{"formula": "polar orthorhombic (Pca21) HfO2 with Sr on 3.12% of the cation sites and compensating vacancies on 1.56% of the O sites", "case": "clamped to the polar phase's (111) plane at -3% biaxial strain, in its own lowest orientation, one quasi-random Hf31SrO63 cell", "xc": "r2SCAN+rVV10", "mean Bader charge of Sr [e]": 1.58, "mean Bader charge of Hf [e]": 2.72, "mean Bader charge of O [e]": -1.36}